Computed values

| crystal | symmetry | case | method | result |
|---|---|---|---|---|
| Sr2NiO3Cl | - | (100) film, about 8 Å thick, with V for the outermost Ni | GGA-PBEsol | EA 3.2 eV |
| Ti6PdBi | No. 200 | - | PBEsol+DMFT | largest long-lived d-shell local moment in the paramagnetic state 0.163 μB; maximum instantaneous local moment of a d shell 1.685 μB |